Q: What does r2SCAN+rVV10 give for tricarbonyl(trimethylenemethane)ruthenium adsorbed on a full inhibitor layer of (dimethylamino)trimethylsilane (bound by SiMe3(NMe2) → SiC4H12N* + CH3*; 1.1 per nm²) on bare WC(0001), ending in W (0.88 nm² cell)?
A: The shortest distance from the molecule's C to the surface's W is 2.12 Å, the height of the precursor Ru atom above the topmost heavy atom of the undisturbed layer is -1.0 Å and the sum of the Bader net atomic charges over the adsorbed molecule is -2.96 e.